A Zn atom (bonded to 4 O; 3.05 Å from the defect) at interstitial H (charge +1; as a hydroxyl; nearest metals Zn at 2.5 Å, Zn at 2.6 Å, In at 2.8 Å, Zn at 2.9 Å and Zn at 3.0 Å) in a-InGaZnO (In:Ga:Zn = 2:1:2) was studied in r2SCAN (remark: such values missed their lab check; a learned potential made the glass), where its C_Q(⁶⁷Zn) equals 18.2 MHz and its η_Q equals 0.38.
A Zn atom (bonded to 4 O; 2.21 Å from the defect) at an O vacancy (charge +2; the missing O was bonded to 1 In and 2 Zn; nearest metals Zn at 2.2 Å, In at 2.4 Å, Zn at 3.0 Å, Ga at 3.1 Å and Ga at 3.2 Å) in InGaZnO4 in a low-density amorphous state at 5.24 g/cm³ was studied in r2SCAN (remark: such values missed their lab check; a learned potential made the glass), where its C_Q(⁶⁷Zn) equals 30.7 MHz and its η_Q equals 0.42.
A Zn atom (with a share of the trapped electrons; neighbours O at 2.07, 2.17 and 2.21 Å; H at 1.74 Å; nearest metal Zn at 2.43 Å; 1.69 Å from the defect) at an O vacancy holding one H (charge -1; as H on metal; the missing O was bonded to 4 Zn; nearest metals Zn at 1.7 Å, Zn at 2.1 Å, Zn at 2.2 Å, Zn at 2.7 Å and Ga at 3.1 Å) in gallium zinc oxide (amorphous, 1 Ga per 5 Zn) was studied in LAK on r2SCAN geometries (remark: such values missed their lab check; a learned potential made the glass; it may ionize in a larger cell; metals trap two of the electrons, and in HSE06 such forms are almost never as stable as charge +1), where its C_Q(⁶⁷Zn) equals -13.5 MHz and its η_Q equals 0.71.
Within r2SCAN with semicore states, a Zn atom (bonded to 4 O at 1.95 to 2.08 Å) in a-InGaZnO (In:Ga:Zn = 3:1:2) (sample 7, generated by quenching, no defect introduced) (remark: such values missed their lab check; a learned potential made the glass; the sign means little, as η is near 1) is found to have a C_Q(⁶⁷Zn) of -12.7 MHz.
Within r2SCAN, a Zn atom (neighbours O at 1.89, 1.95 and 2.01 Å; H at 1.71 Å; nearest metal Zn at 2.75 Å; 1.71 Å from the defect) at an O vacancy holding two H (charge 0; as two H on metals; the missing O was bonded to 1 In and 3 Zn; nearest metals Zn at 2.0 Å, Zn at 2.1 Å, In at 2.4 Å, Zn at 2.6 Å and Zn at 2.6 Å) in amorphous In-Zn oxide (In:Zn = 1:5) (remark: such values missed their lab check; a learned potential made the glass; the sign means little, as η is near 1) is found to have a C_Q(⁶⁷Zn) of 15.5 MHz and a η_Q of 0.98.
A Zn atom (bonded to 4 O; 3.52 Å from the defect) at interstitial H (charge -1; as a hydroxyl; nearest metals Zn at 2.4 Å, Zn at 2.6 Å, Zn at 2.6 Å, Ga at 2.7 Å and In at 2.7 Å) in amorphous In-Ga-Zn oxide (In:Ga:Zn = 1:1:4) was studied in LAK on r2SCAN geometries (remark: such values missed their lab check; a learned potential made the glass; the structure isn't a minimum in HSE06; it may ionize in a larger cell; metals trap two of the electrons, and in HSE06 such forms are almost never as stable as charge +1), where its C_Q(⁶⁷Zn) equals 13.4 MHz.
Within r2SCAN with semicore states, a Zn atom (bonded to 4 O at 1.88 to 2.17 Å) in indium zinc oxide (amorphous, 1 In per 3 Zn) (sample 1, generated by quenching, no defect introduced) (remark: such values missed their lab check; a learned potential made the glass; the sign means little, as η is near 1) is found to have a C_Q(⁶⁷Zn) of -35.9 MHz.
A Zn atom (bonded to 4 O at 1.93 to 2.00 Å) in a-InGaZnO (In:Ga:Zn = 1:2:1) (sample 4, generated by quenching, no defect introduced) was studied in LAK on r2SCAN geometries (remark: such values missed their lab check; a learned potential made the glass), where its C_Q(⁶⁷Zn) equals 28.2 MHz.
Within HSE06 on r2SCAN geometries, a Zn atom (bonded to 4 O at 1.97 to 2.06 Å) in indium zinc oxide (amorphous, 1 In per 1 Zn) (sample 1, generated by quenching, no defect introduced) (remark: such values missed their lab check; a learned potential made the glass) is found to have a C_Q(⁶⁷Zn) of 19.9 MHz.
Within HSE06 on r2SCAN geometries, a Zn atom (bonded to 4 O; 3.59 Å from the defect) at an O vacancy (charge 0; the missing O was bonded to 1 In and 3 Zn; nearest metals In at 1.6 Å, Zn at 1.8 Å, Zn at 2.3 Å, Zn at 2.4 Å and Ga at 3.6 Å) in amorphous In-Ga-Zn oxide (In:Ga:Zn = 1:1:2) (remark: such values missed their lab check; a learned potential made the glass) is found to have a C_Q(⁶⁷Zn) of -17.2 MHz.
A Zn atom (bonded to 5 O; to 4 O without the defect; 3.91 Å from the defect) at an O vacancy (charge 0; the missing O was bonded to 1 In, 1 Ga and 1 Zn; nearest metals Zn at 1.5 Å, Ga at 1.6 Å, In at 2.5 Å, Ga at 3.1 Å and Ga at 3.1 Å) in a-InGaZnO (In:Ga:Zn = 1:3:2) was studied in HSE06 on r2SCAN geometries (remark: such values missed their lab check; a learned potential made the glass; the sign means little, as η is near 1), where its C_Q(⁶⁷Zn) equals -10.4 MHz.
Within HSE06 on r2SCAN geometries, a Zn atom (bonded to 4 O; 3.48 Å from the defect) at an O vacancy (charge 0; the missing O was bonded to 2 In and 2 Zn; nearest metals In at 2.0 Å, Zn at 2.0 Å, Zn at 2.1 Å, In at 2.4 Å and Zn at 3.4 Å) in amorphous In-Zn oxide (In:Zn = 1:2) (remark: such values missed their lab check; a learned potential made the glass; it may ionize in a larger cell) is found to have a C_Q(⁶⁷Zn) of 22.5 MHz.
A Zn atom (bonded to 5 O; 3.45 Å from the defect) at an O vacancy holding one H (charge +1; as H on metal; the missing O was bonded to 2 In and 1 Ga; nearest metals Ga at 1.7 Å, In at 2.2 Å, In at 2.3 Å, Zn at 2.7 Å and Zn at 3.5 Å) in a-InGaZnO (In:Ga:Zn = 4:2:3) was studied in HSE06 on r2SCAN geometries (remark: such values missed their lab check; a learned potential made the glass; the sign means little, as η is near 1), where its C_Q(⁶⁷Zn) equals 14.4 MHz.
A Zn atom (bonded to 3 O; 3.53 Å from the defect) at interstitial H (charge -1; as H on metal; nearest metals Zn at 1.7 Å, Zn at 1.7 Å, Zn at 2.9 Å, Ga at 3.0 Å and Zn at 3.3 Å) in a-InGaZnO (In:Ga:Zn = 1:3:6) was studied in LAK on r2SCAN geometries (remark: such values missed their lab check; a learned potential made the glass; usually not the lowest form at this charge; includes a lasting rearrangement of the glass), where its C_Q(⁶⁷Zn) equals 57.8 MHz.
A Zn atom (neighbours O at 1.82 and 1.92 Å; H at 1.58 Å; nearest metal Zn at 2.78 Å; 1.58 Å from the defect) at interstitial H (charge -1; as H on metal; nearest metals Zn at 1.6 Å, Zn at 1.7 Å, Zn at 2.4 Å, Zn at 2.8 Å and Ga at 3.5 Å) in gallium zinc oxide (amorphous, 2 Ga per 1 Zn) was studied in LAK on r2SCAN geometries (remark: such values missed their lab check; a learned potential made the glass; usually not the lowest form at this charge; includes a lasting rearrangement of the glass), where its C_Q(⁶⁷Zn) equals 57.5 MHz and its η_Q equals 0.41.